With PBEsol, we obtain for Pb3Mg2Se3S2 in Imm2, No. 44 (-1.5% uniaxial strain along [100]) a calculated band gap E_g of 0.56 eV.

With MACE-MPA-0 (machine-learned potential), we obtain for ordered In2SSe0.5Te1.5 in Imm2, No. 44 a softest optical mode frequency at q = 0 (negative if unstable) of -72.19 1/cm.

Calculations on Al6Au6Ti in Immm, No. 71 with vdW-DF3-opt2 yield a D(E) averaged from about 0.4 eV below to about 0.4 eV above E_F of 0.397 states/eV per atom.

Calculations on double perovskite strontium aluminum tantalate with HSE06 yield a strong-absorption onset (α = 10 μm⁻¹) of 5.972 eV, an optical reflectivity at a wavelength of 589 nm of 10.65 %, a RI at 589 nm of 1.969, an optical constant k at λ = 589 nm of 0.000 and a RI at 193 nm of 2.960.

Calculations on cubic perovskite strontium metasilicate (-1.5% biaxial strain in the (001) plane, other dimensions held) with PBEsol yield a m_e* of 0.35 mₑ.

With LAK, we obtain for SnAgRhHf in F-43m, No. 216 a D(E) averaged from about 0.2 eV below to about 0.2 eV above E_F of 0.171 states/eV per atom and a mean Fermi speed of 2.951 10⁵ m/s.

With PET-OMat-S (machine-learned potential), we obtain for Nb5TaC6 in R32, No. 155 a bulk modulus K of 219 GPa.

With r²SCAN+rVV10, we obtain for orthorhombic cesium lead bromide (-1.5% biaxial strain in the (010) plane, other dimensions held) a m_e* of 0.70 mₑ.

Calculations on IrSiP in Pmn21 (+0.75% biaxial strain in the (010) plane) with mBEEF yield an elastic strain energy of 1.954 meV per atom and a ⟨σ_∥⟩ (tension positive) of 2.860 GPa.

With PBEsol, we obtain for Co4ZrHf2Ge2Si2 in Immm, No. 71 a softest optical mode frequency at q = 0 (negative if unstable) of 87.69 1/cm.

With r2SCAN, we obtain for Ta2ScYO8 in I-4, No. 82 a volume per atom of 11.7 Å³/atom.

With PBEsol, we obtain for Sn4Hg3PbSe2Te6 in Pm an enthalpy of formation of -0.24 eV per atom.

With WC, we obtain for silicon pyrophosphate in P63/m, No. 176 a m_e* of 0.68 mₑ.

With PBEsol, we obtain for Sn4AgAuPd2 in P-3m1, No. 164 (+1.5% uniaxial strain along [0001], other dimensions held) a D(E) averaged from about 0.2 eV below to about 0.2 eV above E_F of 0.367 states/eV per atom and a uniaxial stress (+ tensile, − compressive) of 2.088 GPa.

Calculations on In4AlP4Sb in Imm2 (at 4 GPa) with LDA yield a m_e* of 0.07 mₑ.

Calculations on RbCsSb2O5 in P1, No. 1 (on the lattice of CsRbBi2O5) with r2SCAN yield a calculated smallest direct gap of 3.485 eV.